Computed values

We ran r²SCAN+U on KNiRuO4 [Pm] and found that its net spin moment is 0.1 μ_B/atom.
When Be11C4N2 [Pm] is calculated with r²SCAN+rVV10, the formation energy from the elements is -0.5 eV per atom.
When CrMnB [Ima2] is calculated with PBE, the formation energy from the elements is -0.4 eV per atom.
When AlWF6 [C2/m] is calculated with r²SCAN+U, the net spin moment is 0.4 μ_B/atom.
We ran PBEsol against the same mixture on Ca2Sn2Si3O12 [I41/acd] (compare: mixture) and found that its PBEsol energy relative to the mixture of competing phases is 37 meV per atom.
We ran a study of an altermagnet's splitting in HSE06 (with r²SCAN+rVV10's k-mesh correction) on Mn2OSe [I-42d] and found that its mean AM spin splitting at the HSE06 level is 0.088 eV.
We ran PBE+U on LiFe2F7 [C2/c] and found that its net spin moment is 0.0 μ_B/atom.
We ran r2SCAN on Cu2O5Se [C2/m] and found that its V/N is 13 Å^3/atom.